Compound & Space group & System & Functional & Remark & Result \\
\hline
Sc$_3$Co$_2$Zn & P4/mmm & in the ferromagnetic phase & AM05 & doubtful: it includes the strain energy of another functional's geometry & heat of formation -0.35 eV/atom \\
HoCo3B2 & P6/mmm & - & HISS & doubtful & mean density of states in a window of roughly ±0.2 eV centred on E$_F$ 0.699 states/eV per atom; spin polarization near the Fermi level -69.54 % \\
Sc2TiGe & Cmcm & - & r²SCAN & - & aggregate compressional wave velocity V$_P$ 5.728 km s⁻¹; transverse wave speed c$_T$ in a polycrystalline solid 3.244 km s⁻¹; Debye temperature (elastic) 399.7 K \\
Nb3Co4Ge4 & Immm & - & r²SCAN & - & mean density of states in a window of roughly ±0.4 eV centred on E$_F$ 0.622 states/eV per atom; Voigt–Reuss–Hill shear modulus 100.9 GPa; Young's modulus (Voigt–Reuss–Hill average) 260.5 GPa; Poisson's ratio (Voigt–Reuss–Hill average) 0.291; aggregate compressional wave velocity V$_P$ 6.228 km s⁻¹; transverse wave speed c$_T$ in a polycrystalline solid 3.381 km s⁻¹ \\